Simulation summary

The 14 Ga atoms in a-In–Ga–Zn–O with cation ratio In:Ga:Zn = 3:1:1 (undefected host, quenched structure no. 4) was studied in r²SCAN with semicore states (remark: such values missed their lab check; a learned potential made the glass), where its absolute gallium-71 quadrupolar coupling C_Q averaged over all gallium atoms equals 21.7 MHz and its mean absolute ⁷¹Ga quadrupolar coupling constant C_Q over the 12 sites coordinated by 4 O atoms equals 23.1 MHz.
The 14 Ga atoms in amorphous In-Ga-Zn oxide (In:Ga:Zn = 2:1:2) (defect-free, quenched sample 1) was studied in r²SCAN with semicore states (remark: such values missed their lab check; a learned potential made the glass), where its absolute gallium-71 quadrupolar coupling C_Q averaged over all gallium atoms equals 16.8 MHz, its mean absolute ⁷¹Ga quadrupolar coupling constant C_Q over the 9 sites coordinated by 4 O atoms equals 16.0 MHz and its mean absolute ⁷¹Ga quadrupolar coupling constant C_Q over the 5 sites coordinated by 5 O atoms equals 18.2 MHz.
The 18 Ga atoms in a-In-Ga-O (cation ratio In:Ga = 3:1) (undefected host, quenched structure no. 2) was studied in HSE06 on r²SCAN geometries (remark: such values missed their lab check; a learned potential made the glass), where its absolute gallium-71 quadrupolar coupling C_Q averaged over all gallium atoms equals 16.0 MHz, its mean absolute ⁷¹Ga quadrupolar coupling constant C_Q over the 12 sites coordinated by 4 O atoms equals 17.0 MHz and its mean absolute ⁷¹Ga quadrupolar coupling constant C_Q over the 6 sites coordinated by 5 O atoms equals 14.0 MHz.
Within r2SCAN, the 24 Ga atoms in amorphous InGaZnO4 of low density (4.75 g/cm³) (defect-free, quenched sample 8) (remark: such values missed their lab check; a learned potential made the glass) is found to have an absolute gallium-71 quadrupolar coupling C_Q averaged over all gallium atoms of 17.6 MHz and a mean absolute ⁷¹Ga quadrupolar coupling constant C_Q over the 23 sites coordinated by 4 O atoms of 17.3 MHz.
Within r2SCAN, the 28 Ga atoms in a-In–Ga–Zn–O with cation ratio In:Ga:Zn = 2:2:1 (undefected host, quenched structure no. 8) (remark: such values missed their lab check; a learned potential made the glass) is found to have an absolute gallium-71 quadrupolar coupling C_Q averaged over all gallium atoms of 14.9 MHz and a mean absolute ⁷¹Ga quadrupolar coupling constant C_Q over the 25 sites coordinated by 4 O atoms of 15.0 MHz.
Within r2SCAN, the 18 Ga atoms in amorphous In-Ga-Zn oxide (In:Ga:Zn = 1:1:2) (defect-free, quenched sample 6) (remark: such values missed their lab check; a learned potential made the glass) is found to have an absolute gallium-71 quadrupolar coupling C_Q averaged over all gallium atoms of 16.1 MHz and a mean absolute ⁷¹Ga quadrupolar coupling constant C_Q over the 16 sites coordinated by 4 O atoms of 16.7 MHz.
Within LAK on r²SCAN geometries, the 12 Ga atoms in a-In–Ga–Zn–O with cation ratio In:Ga:Zn = 4:1:1 (undefected host, quenched structure no. 3) (remark: such values missed their lab check; a learned potential made the glass) is found to have an absolute gallium-71 quadrupolar coupling C_Q averaged over all gallium atoms of 13.6 MHz, a mean absolute ⁷¹Ga quadrupolar coupling constant C_Q over the 7 sites coordinated by 4 O atoms of 15.8 MHz and a mean absolute ⁷¹Ga quadrupolar coupling constant C_Q over the 4 sites coordinated by 5 O atoms of 11.3 MHz.
The 18 Ga atoms in amorphous In-Ga-Zn oxide (In:Ga:Zn = 2:1:1) (defect-free, quenched sample 2) was studied in HSE06 on r²SCAN geometries (remark: such values missed their lab check; a learned potential made the glass), where its absolute gallium-71 quadrupolar coupling C_Q averaged over all gallium atoms equals 16.3 MHz, its mean absolute ⁷¹Ga quadrupolar coupling constant C_Q over the 12 sites coordinated by 4 O atoms equals 17.8 MHz and its mean absolute ⁷¹Ga quadrupolar coupling constant C_Q over the 6 sites coordinated by 5 O atoms equals 13.5 MHz.